Computed values

When Cs$_{2}$NaAsBr$_{6}$ (Fm-3m) is calculated with DSH, the calculated widest gap near the Fermi level is 4.223 eV and the calculated gap between filled and empty levels is 4.223 eV.
We ran DFT (r2SCAN) on a V$_\text{Ir}^{0}$ center in Ir$_{2}$PdSi$_{2}$ (P4/mbm) (40-atom cell) and found that its mean outward shift of the defect site's first shell of neighbours is -0.051 Å and its largest shift of a host atom is 0.125 Å.
We ran PET-MAD-S 1.6 (machine-learned potential) on W5GeSi9 (I4mm) and found that its shear modulus (Hill average) is 173.2 GPa, its Young's modulus (Hill average) is 403.2 GPa, its elastic constant C11 is 371.9 GPa, its elastic constant C12 is 114.5 GPa, its elastic constant C13 is 89.29 GPa and its elastic constant C33 is 476.2 GPa.
We ran DFT (r2SCAN) on a V$_\text{N}^{0}$ center (site 1 of 2) in Hf$_{2}$TiMo$_{3}$N$_{6}$ (P1) (36-atom cell, from the pure elements) and found that its formation energy is 3.3 eV.
When a V$_\text{C}^{0}$ center (site 2 of 4) in Si$_{7}$C$_{4}$Ge$_{3}$ (P1) (28-atom cell, from the pure elements) is calculated with DFT (PBEsol), the formation energy is 1.0 eV.
When a (110)-oriented Ba$_{2}$As surface (Fm-3m) (10.9 Å film) is calculated with vdW-DF2, the density of states within about 0.2 eV of the Fermi level is 1.185 states/eV per atom.
We ran DFT (r2SCAN) on Ge substituting for Si (next to 3 Hf and 6 Pt) in Hf3Pt4Si4 (C2/m) (1 in 12) and found that its lattice constant a is 7.880 Å, its lattice constant b is 13.01 Å, its lattice constant c is 4.012 Å, its mean distance from the doped site to its 9 nearest neighbours is 2.674 Å and its change in volume per atom is 0.602 %.
When a (10-11)-oriented hexagonal diamond Si surface (P6$_{3}$/mmc) (4.4 Å film, hydrogen-capped) is calculated with DFT (PBEsol), the electron affinity is 3.4 eV.
We ran hybrid DFT (HSE06) on a neutral F vacancy (site 4 of 4) in Ge2OF4 (Cc) (28-atom cell) (remark: doubtful) and found that its net spin moment of the cell is 1 μB.
We ran DFT (LDA) on a freestanding sheet of Sn$_{2}$ZrF$_{8}$ (C2/m) (2 layers) and found that its electron affinity is 2.7 eV.
When a freestanding sheet of GeSb$_{2}$Te$_{4}$ (R3m) (1 layer) is calculated with hybrid DFT (HSE06) (remark: doubtful), the ionization energy is 5.4 eV.
We ran DFT (r2SCAN) on a (110)-oriented LaSc$_{5}$Zn$_{4}$ surface (P4/mmm) (9.4 Å film) and found that its density of states within about 0.2 eV of the Fermi level is 1.125 states/eV per atom.
We ran LAK on a neutral Al vacancy (site 1 of 4) in Al7As4Sb3 (Imm2) (28-atom cell, from the pure elements) (remark: doubtful: it includes the strain energy of another functional's geometry) and found that its formation energy is 3.7 eV.
When a (11-20)-oriented KTlAu$_{2}$Te$_{2}$ surface (P-3m1) (7.0 Å film) is calculated with MS0 (remark: doubtful: it includes the strain energy of another functional's geometry), the surface energy is 0.3 J/m2.
We ran r²SCAN+SOC on Cs2TaBr3ClI2 (Fmm2) and found that its energy of mixing from Cs2TaCl4I2 and Cs2TaBr4I2 in the I4/mmm structure is 0.637 meV/atom.
We ran HSE06+D3(BJ) on Ta$_{2}$CSe$_{2}$ (C2/m) and found that its density of states within about 0.4 eV of the Fermi level is 0.177 states/eV per atom.